Cs2LiSb [F-43m, cubic]
functional: r2SCAN+D3(BJ)
E_f: -0.44 eV/atom

Cs3RbTe2 [P-4m2, tetragonal], under biaxial strain of -0.75% in the (001) plane
functional: r2SCAN+D3(BJ)
atomic volume: 56.3 Å^3/atom